Calculated properties

According to r²SCAN, rhombohedral Ta4Ag3Al4C2 (space group R3m) has a G-modulus of 80 GPa and a tensile modulus of 205 GPa. According to r2SCAN+rVV10, monoclinic CrWO6 (space group C2/m) has an average volume per atom of 13.0 Å3/atom. At the r²SCAN level, the (111) surface of Rb2PdGeO4 (space group P42/n) shows a γ_surf of 0.42 J/m2. At the RPBE level, the (001) tetragonal SmPt3Ge surface (space group P4mm) shows a RPBE-calculated oxygen adsorption energy ΔE_O* of -0.29 eV, an E_ads of CO (RPBE) of -1.44 eV and an energy of adsorption of O minus that of CO using the Hammer–Hansen–Nørskov revised PBE (RPBE) functional of 1.15 eV. According to HSE06, trigonal Zn3Zr2TiN6 (space group P31m) has a theoretical VBM–CBM gap of 2.93 eV. At the r2SCAN+rVV10 level, the (130) orthorhombic CsMgGaTe3 surface (space group Cmcm) shows a semilocal ionisation potential IP = E_vac − EV of 4.30 eV and a depth of the conduction band minimum below the vacuum level in semilocal DFT of 3.44 eV. According to r2SCAN+rVV10, the (120) orthorhombic Li3Ni2ZnAs3 surface (space group Amm2) (no spin) has a vacuum work function of 3.70 eV. At the r2SCANh level, triclinic Y4Bi4PdSn7O28 (space group P1) shows a theoretical SOC-corrected band gap of 2.76 eV, a mass per unit volume of 7.44 g/cm³ and an energy relative to competing phases of 14 meV per atom.